Computed values

Task: estimate the DFT-r2SCAN result for a (100) slab of inverse perovskite AlSc3N.
Answer: surface energy 1.52 J/m²

Q: What does DFT-PBE give for the (10-13) surface of KPtSb in P63/mmc (remark: perhaps lowered by a distortion)?
A: The surface energy is 0.39 J/m².

Task: estimate the r2SCAN+rVV10 result for a (001) slab of BiZr2 in I4/mmm (another cut).
Answer: surface energy 1.46 J/m²

Task: estimate the DFT-r2SCAN result for a (0001) slab of YLiS2 in R-3m.
Answer: surface energy 0.37 J/m²

Task: estimate the r2SCAN+rVV10 result for a (001) slab of Pt7Pd2Sb2Te6 in Cm.
Answer: surface energy 0.57 J/m²

Task: estimate the r2SCAN+rVV10 result for the (111) surface of NaCaP in F-43m (remark: may be polar).
Answer: surface energy 0.68 J/m²

Q: What does r2SCAN+rVV10 give for a (010) slab of ordered Zr0.5Ti0.5NBr in P2/c?
A: The surface energy is 0.12 J/m².

Task: estimate the DFT-r2SCAN result for a (010) slab of B-Ta2O5.
Answer: surface energy 1.17 J/m²

Q: What does r2SCAN+rVV10 give for a (001) slab of PaTh2O5Te in P4/nmm?
A: The surface energy is 0.22 J/m².

Task: estimate the DFT-r2SCAN result for a (011) slab of Mg4SmCa2Ge4 in Immm.
Answer: surface energy 0.66 J/m²

Task: estimate the DFT-r2SCAN result for the (01-15) surface of Cu2Al3Ge in R3m.
Answer: surface energy 1.18 J/m²

Task: estimate the DFT-r2SCAN result for a (010) slab of Al3Zr3Si4 in Cmmm.
Answer: surface energy 1.83 J/m²

Q: What does r2SCAN+rVV10 give for the (10-1) surface of Pb2TeO5 in C2/c?
A: The surface energy is 0.69 J/m².

Q: What does DFT-PBE give for the (10-10) surface of BaRh in P63/mmc?
A: The surface energy is 0.52 J/m².

Task: estimate the DFT-r2SCAN result for a (111) slab of Pt3La in Pm-3m.
Answer: surface energy 1.30 J/m²

Task: estimate the DFT-PBE result for a (001) slab of In5Lu4Cs in P4/mmm (another cut).
Answer: surface energy 0.40 J/m²

Task: estimate the DFT-r2SCAN result for a (001) slab of WB3 in C2/m.
Answer: surface energy 2.17 J/m²

Q: What does r2SCAN+rVV10 give for the (001) surface of Ca3La8N9H2 in C2/m?
A: The surface energy is 0.85 J/m².

Q: What does r2SCAN+rVV10 give for a (010) slab of ThP2 in P21/m?
A: The surface energy is 1.08 J/m².

Task: estimate the r2SCAN+rVV10 result for a (310) slab of Ga2BaSiTe6 in I222.
Answer: surface energy 0.34 J/m²

Q: What does r2SCAN+rVV10 give for the (10-12) surface of LiMgI3 in P-31m (remark: perhaps lowered by a distortion)?
A: The surface energy is 0.12 J/m².

Q: What does DFT-r2SCAN give for the (001) surface of NdCuOSe in P4/nmm (remark: may be polar)?
A: The surface energy is 1.64 J/m².

Task: estimate the r2SCAN+rVV10 result for a (001) slab of InTlCl6 in C2.
Answer: surface energy 0.09 J/m²

Q: What does DFT-r2SCAN give for a (112) slab of GaLiSi2N4 in I-42m?
A: The surface energy is 2.45 J/m².

Task: estimate the r2SCAN+rVV10 result for a (010) slab of InMo2Ta7 in Cmcm.
Answer: surface energy 0.69 J/m²

Q: What does r2SCAN+rVV10 give for the (110) surface of β-PbO2 in P42/mnm?
A: The surface energy is 1.01 J/m².

Task: estimate the r2SCAN+rVV10 result for the (111) surface of Pb3Sn in Pm-3m.
Answer: surface energy 0.45 J/m²

Q: What does r2SCAN+rVV10 give for the (0001) surface of Mg2BeCl6 in P-31m?
A: The surface energy is 0.10 J/m².

Task: estimate the DFT-r2SCAN result for a (001) slab of InAuPt4P in P4/mmm (another cut).
Answer: surface energy 1.33 J/m²

Q: What does DFT-r2SCAN give for the (100) surface of WMo7N12 in Cm?
A: The surface energy is 2.69 J/m².

Q: What does DFT-PBE give for the (100) surface of Cs4LiSiO4 in P-4?
A: The surface energy is 0.03 J/m².

Task: estimate the DFT-r2SCAN result for a (111) slab of AlPtLi2 in F-43m.
Answer: surface energy 0.87 J/m²